When holes in SrCaS₆ (C2) is calculated with r2SCAN + SOC, the peak thermoelectric power factor per relaxation time at 300 K is 3.6 ×10¹⁰ W/(m K² s), the peak thermoelectric power factor per relaxation time at 600 K is 9.9 ×10¹⁰ W/(m K² s) and the peak thermoelectric power factor per relaxation time at 900 K is 17 ×10¹⁰ W/(m K² s). We ran r2SCAN + SOC on holes in CaZnPb (P6₃mc) (remark: The undoped crystal's own electrons and holes change the coefficient by 10 μV/K or more up to 10²⁰ per cm³ at 300 K, up to 10²⁰ at 600 K and up to 10²¹ at 900 K, and the second set's often at heavier doping and lower temperature too. Those values, of which some even have their sign reversed, hang on the overlap, and on giving electrons and holes the same relaxation time. r2SCAN can close a real gap. HSE06 gives these bands no gap) and found that its peak thermoelectric power factor per relaxation time at 300 K is 1.4 ×10¹⁰ W/(m K² s), its peak thermoelectric power factor per relaxation time at 600 K is 4.7 ×10¹⁰ W/(m K² s) and its peak thermoelectric power factor per relaxation time at 900 K is 6.6 ×10¹⁰ W/(m K² s). We ran r²SCAN on SrAcAl₃O₇ (Cmm2) and found that its vibrational Helmholtz energy A_vib at 50 K is 75 meV per atom, its vibrational Helmholtz energy A_vib at 100 K is 74 meV per atom, its vibrational Helmholtz energy A_vib at 200 K is 65 meV per atom, its vibrational Helmholtz energy A_vib at 298 K is 49 meV per atom, its vibrational Helmholtz energy A_vib at 600 K is -33 meV per atom and its vibrational Helmholtz energy A_vib at 1000 K is -196 meV per atom. We ran r²SCAN on Ti₂Pd₂InSb (I-42d) and found that its phonon cut-off frequency ν_max is 247 cm⁻¹, its ⟨ω_ph⟩ is 167 cm⁻¹, its Debye temperature from the first moment of the phonon density of states is 320 K, its largest gap in the vibrational density of states (VDOS) is 22 cm⁻¹, its energy of zero-point lattice vibrations is 31.0 meV per atom and its gravimetric heat capacity at constant volume (298 K) is 0.259 J/g·K. When Sc₃AlN₂ (P6₃/mmc) is calculated with r²SCAN (remark: without LO-TO splitting), the ω_max(Γ) is 566 cm⁻¹. We ran r²SCAN on Gd(SeO₃)Cl (Pnma) and found that its rms vibrational amplitude of Cl in the a direction at 298 K is 0.135 Å, its rms vibrational amplitude of Cl in the b direction at 298 K is 0.209 Å, its root-mean-square displacement of chlorine along the c axis at 298 K is 0.126 Å, its rms vibrational amplitude of O in the a direction at 298 K is 0.145 Å, its rms vibrational amplitude of O in the b direction at 298 K is 0.117 Å and its root-mean-square displacement of oxygen along the c axis at 298 K is 0.132 Å. When conduction-band electrons in RbCaH₃ (rubidium calcium hydride) (Pm-3m) is calculated with HSE06 + SOC, the Seebeck coefficient S at T = 900 K and doping concentration 1e+18 cm⁻³ is -642 uV/K, the Seebeck coefficient S at T = 900 K and doping concentration 1e+19 cm⁻³ is -444 uV/K, the Seebeck coefficient S at T = 900 K and doping concentration 1e+20 cm⁻³ is -251 uV/K and the Seebeck coefficient S at T = 900 K and doping concentration 1e+21 cm⁻³ is -92 uV/K. We ran r²SCAN on RuSeS (P2₁3) (calculated at 300 K) and found that its 50% thermal conductivity accumulation frequency is 91 cm⁻¹ and its 90% thermal conductivity accumulation frequency is 151 cm⁻¹. We ran r²SCAN on BaScSe2F (P4/mmm) (at 300 K) and found that its percentage ratio of third-order to harmonic forces under classical thermal sampling is 19, its four-phonon share of heat-carrying phonon scattering in per cent is 12 and its wave-like tunneling share of κ_L in percent is 4. We ran r2SCAN + SOC on conduction-band electrons in YGaO₃ (C2/c) and found that its Seebeck coefficient S at T = 300 K and doping concentration 1e+18 cm⁻³ is -384 uV/K, its Seebeck coefficient S at T = 300 K and doping concentration 1e+19 cm⁻³ is -195 uV/K and its Seebeck coefficient S at T = 300 K and doping concentration 1e+20 cm⁻³ is -60 uV/K. We ran r2SCAN and r2SCAN+rVV10 on Cd₂Zn₂TeSe₃ (C2) and found that its static k value is 10.1. When stannite-type copper manganese tin sulfide is calculated with r²SCAN, the one-dimensional rms displacement of Cu atoms at 298 K is 0.132 Å, the one-dimensional rms displacement of Mn atoms at 298 K is 0.112 Å, the one-dimensional rms displacement of Sn atoms at 298 K is 0.095 Å and the one-dimensional rms displacement of S atoms at 298 K is 0.101 Å. When holes in Ag3(PF6)F2 (C222) is calculated with r2SCAN + SOC (remark: The holes are so heavy that they may hop rather than move in bands, which the calculation assumes), the peak thermoelectric power factor per relaxation time at 300 K is 8.3 ×10¹⁰ W/(m K² s), the peak thermoelectric power factor per relaxation time at 600 K is 8.7 ×10¹⁰ W/(m K² s) and the peak thermoelectric power factor per relaxation time at 900 K is 7.8 ×10¹⁰ W/(m K² s). We ran r2SCAN+rVV10 on MnFeSe2 (P-4m2) (at 300 K) and found that its 50% thermal conductivity accumulation frequency is 42 cm⁻¹ and its 90% thermal conductivity accumulation frequency is 115 cm⁻¹. When V₂O₃F (Amm2) (calculated at 300 K) is calculated with r2SCAN+U, the 50% thermal conductivity accumulation frequency is 126 cm⁻¹ and the 90% thermal conductivity accumulation frequency is 293 cm⁻¹. When conduction-band electrons in CaAg₄F₆ (P1) is calculated with HSE06 + SOC, the peak thermoelectric power factor per relaxation time at 300 K is 3.1 ×10¹⁰ W/(m K² s), the peak thermoelectric power factor per relaxation time at 600 K is 8.7 ×10¹⁰ W/(m K² s) and the peak thermoelectric power factor per relaxation time at 900 K is 16 ×10¹⁰ W/(m K² s). We ran r²SCAN on VN (vanadium nitride) (I4₁md) (calculated at 600 K) and found that its wavenumber below which modes carry 50% of the heat in a polycrystal with 100 nm grains is 284 cm⁻¹ and its wavenumber below which modes carry 90% of the heat in a polycrystal with 100 nm grains is 428 cm⁻¹. When Ba₄ZrN₄ (P-1) is calculated with r²SCAN, the highest longitudinal-optic (LO) polar mode frequency is 652 cm⁻¹. We ran r²SCAN on Ca₃Cu₂O₅ (Immm) and found that its net spin moment is 0.00 μB/atom. We ran r2SCAN+rVV10 on GeSiTe₃ (P-31m) and found that its vibrational Helmholtz energy A_vib at 50 K is 25 meV per atom, its vibrational Helmholtz energy A_vib at 100 K is 19 meV per atom, its vibrational Helmholtz energy A_vib at 200 K is -8 meV per atom, its vibrational Helmholtz energy A_vib at 298 K is -45 meV per atom, its vibrational Helmholtz energy A_vib at 600 K is -203 meV per atom and its vibrational Helmholtz energy A_vib at 1000 K is -472 meV per atom. We ran r2SCAN + SOC on SrPt₄As₆ (C2/c) (remark: The undoped crystal's own electrons and holes change the coefficient by 10 μV/K or more up to 10¹⁹ per cm³ at 600 K and up to 10²⁰ at 900 K, and the second set's often at heavier doping and lower temperature too. Those values, of which some even have their sign reversed, hang on the gap, and on giving electrons and holes the same relaxation time. r2SCAN usually makes a gap too narrow. HSE06 gives these bands a gap of 0.49 eV) and found that its S (undoped, third-best conducting axis, 300 K) is 248 uV/K, its S (undoped, third-best conducting axis, 600 K) is 122 uV/K and its S (undoped, third-best conducting axis, 900 K) is 40 uV/K. We ran r2SCAN+rVV10 on InOBr (indium oxybromide) (Pmmn) and found that its rms vibrational amplitude of In in the a direction at 298 K is 0.078 Å, its rms vibrational amplitude of In in the b direction at 298 K is 0.074 Å, its root-mean-square displacement of indium along the c axis at 298 K is 0.110 Å, its rms vibrational amplitude of O in the a direction at 298 K is 0.086 Å, its rms vibrational amplitude of O in the b direction at 298 K is 0.075 Å and its root-mean-square displacement of oxygen along the c axis at 298 K is 0.117 Å. When AgCuAl₂O₄ (P-6m2) is calculated with r²SCAN, the one-dimensional rms displacement of Ag atoms at 0 K is 0.036 Å, the one-dimensional rms displacement of Cu atoms at 0 K is 0.045 Å, the one-dimensional rms displacement of Al atoms at 0 K is 0.042 Å and the one-dimensional rms displacement of O atoms at 0 K is 0.048 Å. When TiV₂C₂ (Immm) is calculated with r²SCAN, the vibrational Helmholtz energy A_vib at 50 K is 80 meV per atom, the vibrational Helmholtz energy A_vib at 100 K is 79 meV per atom, the vibrational Helmholtz energy A_vib at 200 K is 74 meV per atom, the vibrational Helmholtz energy A_vib at 298 K is 62 meV per atom, the vibrational Helmholtz energy A_vib at 600 K is -8 meV per atom and the vibrational Helmholtz energy A_vib at 1000 K is -154 meV per atom.